First-principles data

| Crystal | Space group | System | Theory | Remark | Result |
|---|---|---|---|---|---|
| BiFeBa₂O₆ | Fm3̄m | - | MS-B86bl | not the ground state | density of states within about 0.2 eV of the Fermi level 0.056 states/eV per atom; spin polarisation near the Fermi level 74.88 %; largest spin moment on one atom 2.721 μB |
| GaTi₃ | I4/mmm | (001)-plane biaxial strain: +1% | r²SCAN-L | - | density of states within about 0.2 eV of the Fermi level 0.922 states/eV per atom; mean Fermi velocity 2.459 10⁵ m/s |
| Pt₇Ta | C2/m | - | SCAN | - | density of states within about 0.2 eV of the Fermi level 0.653 states/eV per atom |
| CoFeTaTi | F4̄3m | (001)-plane biaxial strain: -1% | mBEEF | - | density of states within about 0.2 eV of the Fermi level 0.617 states/eV per atom; mean Fermi velocity 3.522 10⁵ m/s; spin polarisation near the Fermi level 54.60 %; largest spin moment on one atom 1.391 μB; energy relative to the unstrained cell 3.376 meV/atom; mean in-plane stress, positive in tension -3.352 GPa |
| HgCu₂GeSeTe₃ | Cm | - | rSCAN | - | density of states within about 0.2 eV of the Fermi level 0.053 states/eV per atom |
| Sn₂Ni₃Cu₃ | Pm | (010)-plane biaxial strain: +1.2% | r²SCAN | - | density of states within about 0.2 eV of the Fermi level 0.477 states/eV per atom; energy relative to the unstrained cell 2.719 meV/atom; mean in-plane stress, positive in tension 2.762 GPa |
| Pb₃Ir₄FeLa₂ | P4̄m2 | - | optB88-vdW | - | density of states within about 0.2 eV of the Fermi level 0.773 states/eV per atom; spin polarisation near the Fermi level -28.96 %; largest spin moment on one atom 2.826 μB |
| Au₂NiCo₃Mn₂N | Fmm2 | (001)-plane biaxial strain: -1.5% | r²SCAN+rVV10 | - | density of states within about 0.2 eV of the Fermi level 0.548 states/eV per atom; spin polarisation near the Fermi level -24.66 %; largest spin moment on one atom 3.317 μB |